formula & system & functional & ionization potential [eV] \\
\hline
SnPtSe$_{2}$S$_{2}$ & sheet, +1.5% in-plane biaxial strain & DFT-PBEsol & 5.55 \\